LDA run on Zn2Cl3Br (space group Pmm2) finished: formation energy per atom = -1.3 eV atom⁻¹
r²SCAN run on CuNi2Fe (space group #123) finished: formation energy per atom = 0.0 eV atom⁻¹
AM05 run on Hf3TaCN3 (space group Pm-3m) finished: formation energy per atom = -1.6 eV atom⁻¹
LDA run on InGaAg2O4 (space group #164) (remark: doubtful: it includes the strain energy of another functional's geometry) finished: formation energy per atom = -1.4 eV atom⁻¹
r²SCAN run on Sc2Cu2STe3 (space group #5) finished: formation energy per atom = -1.0 eV atom⁻¹
GGA-PBEsol run on CeNaSe2 (space group #166) finished: formation energy per atom = -1.6 eV atom⁻¹
optB88-vdW run on Ti3FeRh2 (space group P4/mmm) (remark: doubtful: it includes the strain energy of another functional's geometry) finished: formation energy per atom = -0.7 eV atom⁻¹
r²SCAN+rVV10+SOC run on CaPdCu (space group Imma) finished: formation energy per atom = -0.5 eV atom⁻¹